Simulation summary

[r2SCAN-D4//ωB97X-D3(BJ)] gas-phase dissociation Y(OH)(OiPr)2 → Y(OH)(OiPr) + OiPr (remark: not checked against measurements): bond dissociation energy at 0 K = 4.60 eV
[RPBE//rev-vdW-DF2] reaction Rh(acac)(cod)* → Rh(cod)* + acac* on Rh(111) precovered with 5.1 O per nm², 1.57 nm² cell, acac: acetylacetonate, cod: 1,5-cyclooctadiene (remark: DFT didn't follow the whole path): energy of the transition state relative to the gas-phase reactant = 1.69 eV
[harmonic transition-state theory on rev-vdW-DF2] reaction CoCl2* → CoCl* + Cl* on Si-terminated CoSi2(111) precovered with 9.0 Cl per nm², 1.12 nm² surface supercell (remark: this method missed its lab check on clean surfaces' barriers; the saddle has no imaginary mode on a rigid slab; the surface itself rearranges; the layer rearranges into a higher form than its reference, and a lower one may exist; may include a further rebuilding of the surface; any barrier to entering the layer is left out; the saddle is mainly another motion than the bond's breaking): log10 of the reaction probability per collision from the gas (300 °C, if the layer doesn't block it) = -2.8
[LAK on r2SCAN geometries] amorphous InGaZnO_x (In/Ga/Zn molar ratio 1/3/6), Zn atom (bonded to 4 O at 1.93 to 2.02 Å) (the higher in coupling of 2 such), defect-free, melt-quenched sample 7 (remark: such values missed their lab check; a learned potential made the glass): quadrupole coupling C_Q of ⁶⁷Zn = 16.9 MHz